Computed values

Task: estimate the r²SCAN+D4 result for triclinic P2HI5O2 (space group P1, triclinic).
Answer: calculated band gap 2.11 eV

Q: What does r²SCAN+U give for tetragonal PdNi2F6 (space group P42/mnm, tetragonal)?
A: The calculated band gap is 2.16 eV.